Calculated properties

r²SCAN+rVV10 predicts that the (001) facet of CuIn3P2S2 [P-4m2, #115] (remark: may be polar) has a surface formation energy of 1.09 J/m^2. r²SCAN+rVV10 gives the (01-15) surface of SiTe [R3m] a surface formation energy of 0.39 J/m^2. r2SCAN predicts that the (121) facet of scandium zinc nitride Sc3ZnN [Imma, #74] has a surface formation energy of 1.82 J/m^2. r2SCAN predicts that the (10-14) facet of intermetallic TbPt3Zn2 [P6_3/mmc, #194] has a surface formation energy of 1.43 J/m^2. r2SCAN gives the (111) facet of gadolinium ruthenate (Gd2Ru2O7) [Fd-3m, #227] (remark: may be polar) a surface formation energy of 1.24 J/m^2. r²SCAN+rVV10 gives the (110) facet of CuBS2 [I-42d, #122] a surface formation energy of 0.56 J/m^2. r2SCAN gives the (10-11) facet of intermetallic Gd3Ni8Sn4 [P6_3mc, #186] a surface formation energy of 1.40 J/m^2. r2SCAN gives the (100) facet of C15 LaOs2 a surface formation energy of 1.58 J/m^2. r2SCAN predicts that the (201) surface of ReNi [P4/mmm] (no spin) has a surface formation energy of 2.79 J/m^2. r²SCAN+rVV10 predicts that the (201) surface of As2Se2S [C2/m] has a surface formation energy of 0.21 J/m^2. r2SCAN predicts that the (321) facet of intermetallic La12Ni6Ga [Im-3, #204] (treated as non-magnetic) has a surface formation energy of 0.87 J/m^2. r2SCAN predicts that the (130) facet of intermetallic Cs2PdBi2 [Cmcm, #63] has a surface formation energy of 0.18 J/m^2. r2SCAN gives the (011) facet of scandium iron silicide ScFe2Si2 [Pbcm, #57] a surface formation energy of 1.89 J/m^2. r²SCAN+rVV10 gives the (101) facet of C4N4Te [P2_12_12_1, #19] a surface formation energy of 0.20 J/m^2. r2SCAN gives the (201) facet of intermetallic MnNi2 [Cmmm, #65] a surface formation energy of 2.30 J/m^2. r²SCAN+rVV10 gives the (0001) facet of scandium iodide (ScI3) [R-3, #148] a surface formation energy of 0.11 J/m^2. r2SCAN gives the (101) facet of barium phosphide BaP8 [P-1, #2] a surface formation energy of 0.52 J/m^2. r2SCAN predicts that the (0001) facet of Al6C3N2 [R-3m, #166] has a surface formation energy of 1.17 J/m^2. r2SCAN predicts that the (20-1) facet of magnesium pyrovanadate (Mg2V2O7) [C2/m, #12] has a surface formation energy of 0.75 J/m^2. r2SCAN gives the (110) facet of manganese iron boride Mn2Fe21B6 [Fm-3m, #225] a surface formation energy of 2.54 J/m^2. r²SCAN+rVV10 predicts that the (310) surface of KSnCl3 [Pm-3m] (remark: perhaps lowered by a distortion) has a surface formation energy of 0.04 J/m^2. r²SCAN+rVV10 gives the (110) surface of Ag2InGaTe4 [I-4] a surface formation energy of 0.39 J/m^2. r²SCAN+rVV10 predicts that the (102) facet of In2SbP [I-42d, #122] has a surface formation energy of 0.67 J/m^2. r²SCAN+rVV10 gives the (010) surface of beta-SnSe [Cmcm] a surface formation energy of 0.26 J/m^2.